Computed values

At the r2SCAN+D3(BJ) level, V3S2 (No. 139) shows a formation energy per atom of -0.88 eV atom⁻¹. At the PBEsol+D3(BJ) level, BaMgO2 (P4/nmm) (remark: doubtful: it includes the strain energy of another functional's geometry) shows a formation energy per atom of -2.89 eV atom⁻¹. At the rMS-RPBEl level, CaY2Te3 (P-3m1) shows a formation energy per atom of -1.47 eV atom⁻¹. At the DFT (LDA) level, Ti4AlN2S (P-6m2) shows a formation energy per atom of -1.68 eV atom⁻¹. According to WC, MgSnSe2 (No. 166) (remark: doubtful: it includes the strain energy of another functional's geometry) has a formation energy per atom of -0.81 eV atom⁻¹. According to optPBE-vdW, Nb5Ga (No. 10) has a formation energy per atom of -0.11 eV atom⁻¹. According to MACE-MPA-0 (machine-learned potential), TiV3Ru4 (No. 123) has a formation energy per atom of -0.37 eV atom⁻¹. According to DFT-PBEsol, ZnHg4SSeTe3 (No. 8) has a formation energy per atom of -0.22 eV atom⁻¹. At the hybrid DFT (HSE06) level, CsRbO (No. 216) shows a formation energy per atom of -0.86 eV atom⁻¹. At the DFT-PBEsol level, TiVW2N4 (No. 25) shows a formation energy per atom of -0.98 eV atom⁻¹. At the DFT (r2SCAN) level, HfZrMoZn (P4mm) shows a formation energy per atom of -0.19 eV atom⁻¹. At the MS-B86bl level, W3N (No. 182) shows a formation energy per atom of 0.09 eV atom⁻¹.